First-principles data

- an As vacancy with added F near the interface of Al2O3 on cation-terminated In0.5Ga0.5As(001), 7.9 Å into the In0.5Ga0.5As from interface 1, the upper cation-terminated (001) face of In0.5Ga0.5As against Al2O3: HISS (remark: one site in one model; a metastable level in HSE06; the same calculation in HSE06 missed its lab check) transition level above valence band of In0.5Ga0.5As (+2/+1) 0.81 eV, transition level above valence band of In0.5Ga0.5As (+1/0) 0.19 eV
- an In vacancy near the interface of pseudomorphic In0.5Ga0.5As on InP(001), 6.7 Å into the InP from interface 1, at a site bonded to 4 P: r²SCAN (remark: one site in one model; a metastable level in HSE06; the defect moves or rebonds away from this site; not converged with the cell's size; the same calculation in HSE06 missed its lab check) transition level above valence band of In0.5Ga0.5As (-1/-2) 0.06 eV
- As vacancy near the heterointerface of In₀.₅Al₀.₅As grown pseudomorphically on In₀.₅Ga₀.₅As(001), d_int = 3.7 Å in In₀.₅Ga₀.₅As (interface #1), 1NN shell: 2 Ga, 2 In: r²SCAN (remark: one site in one model; one charge is only metastable; the same calculation in HSE06 missed its lab check) transition level above valence band of In0.5Ga0.5As (+3/+1) -0.52 eV, transition level above valence band of In0.5Ga0.5As (+1/0) 0.52 eV